With r²SCAN, we obtain for BaSrNbMoO6 (space group P4/nmm) a volume of 13 Å³/atom. With r²SCAN, we obtain for cubic Gd2NiRh (space group Fm-3m, no. 225) a volume of 20 Å³/atom. Calculations on tetragonal RaVN2F4 (space group I-4m2, no. 119) with HSE yield a calculated least direct gap of 2.11 eV and a density of 4.91 g/cm³. Calculations on hexagonal NaMo3Te3 (space group P63/m, no. 176) with r²SCAN yield a volume of 25 Å³/atom.